Computed values

pristine Ru(0001), reaction HfCp(NMe2)3 → C11H22HfN3* + H* (by C-H scission; HfCp(NMe2)3 = (cyclopentadienyl)tris(dimethylamido)hafnium) at a full inhibitor layer of benzaldehyde (bound by benzaldehyde → C7H5O* + ½ H2; 2.5 per nm²), 1.57 nm² cell / r²SCAN+rVV10 / Bader charge on the reacting Ru atom in the transition state 0.15 e / Bader charge on the reacting C atom in the transition state 0.58 e / Bader charge on the reacting H atom in the transition state -0.13 e